Simulation summary

## Rh3CuZn4 (I4/mmm)
r2SCAN results
B0: 179 GPa